Simulation summary

Calculations on monoclinic ordered Sc2Se0.5S2.5 [Pm] with DFT-HSE06 (remark: doubtful: it includes the strain energy of another functional's geometry) yield an alloy formation enthalpy from the P21/m parent compounds Sc2Se3 and Sc2S3 of -1.380 meV/atom.